{"formula": "WSe3", "sg": "Pm-3m", "xc": "SevenNet-l3i5 (machine-learned potential)", "energy relative to the P4/ncc structure [meV/atom]": 405.6}